r²SCAN predicts that Ba8MgGa2 (Imm2) has a magnetization M of 0.20 μB per atom.
r²SCAN predicts that Cu9Na6O32P8 (P-1) has a magnetization M of 0.02 μB per atom.
r2SCAN+U predicts that YFeW2O8 (P-1) has a magnetization M of 0.00 μB per atom.
r²SCAN gives CuLaNO (P4/nmm) a magnetization M of 0.25 μB per atom.
r²SCAN predicts that La3Co4Al4 intermetallic (I-43m) has a magnetization M of 0.00 μB per atom.
r²SCAN gives MnPd6Au5 (Cmmm) a magnetization M of 0.00 μB per atom.
r²SCAN predicts that NaZnF4 (sodium zinc fluoride) (P2_1/c) has a magnetization M of 0.17 μB per atom.
r2SCAN+U+rVV10 gives TlAg2MoBr8 (thallium silver molybdenum bromide) (P-1) a magnetization M of 0.00 μB per atom.
r²SCAN predicts that Hf8MnPd3 intermetallic (P4/mmm) has a magnetization M of 0.00 μB per atom.
r2SCAN+U gives double perovskite Ca2NiO6W a magnetization M of 0.00 μB per atom.
r2SCAN+rVV10 gives RbTlInCl6 (rubidium thallium indium chloride) (P312) a magnetization M of 0.00 μB per atom.
r2SCAN+U gives Ag2Ni2O6Sb (C2/m) a magnetization M of 0.00 μB per atom.
r²SCAN predicts that Ca5Cu intermetallic (Pmma) has a magnetization M of 0.12 μB per atom.
r²SCAN gives Cr4RuIr (F-43m) a magnetization M of 0.00 μB per atom.
r²SCAN gives D019 Fe3Ga a magnetization M of 1.84 μB per atom.
r²SCAN gives VFeNiGa intermetallic (F-43m) a magnetization M of 0.00 μB per atom.